With RPBE on r2SCAN geometries, we obtain for the recoil ejection of HfCl2 from the surface of reconstructed bare m-HfO2 (001), with O swapped for 2 Cl at 2.8 nm⁻² (HfCl2 kicked as a unit along the outward surface normal, shared ligands included, bound by 3 Hf-O and 2 Cl-Hf bonds, Hf 2.27 Å below the topmost atom, 1.06 nm² supercell, T = 0 K) (remark: not checked against measurements) an unrelaxed binding energy of HfCl2 (cost of removal as a neutral unit, all atoms fixed) of 12.82 eV.